Within HSE06 ΔSCF on r2SCAN+rVV10 geometries, a surface Al atom (bonded to F and 4 O, and to F of the adsorbate; 1.7 Å below the adsorbate-free surface's top heavy atom) beside intact adsorbed HF on amorphous Al2O3 surface at a coverage of 7.2 F atoms per nm² (adsorbed at an areal density of 0.90/nm²) (remark: its lab check passed, but had no case like this; one small patch, and a learned potential made the glass; the surface is metastable, as it has a lower form; at best metastable, as a reacted form is lower; a bond of the surface opens) is found to have a binding energy offset of the aluminum 2p3/2 photoemission peak from the substrate's own peak of 0.94 eV.